Calculated properties

Pd8SeSn2 (C2/m) was studied in DFT (r2SCAN), where its electrons per atom (filled shells, Se 4p) equals 4.2 and its band centre from the Fermi level (filled shells, Se 4p) equals -5.70 eV. Within DFT (r2SCAN), CoH4La (Cmcm) is found to have an electrons per atom (filled shells, H 1s) of 1.2 and a band centre from the valence band top (filled shells, H 1s) of -5.36 eV.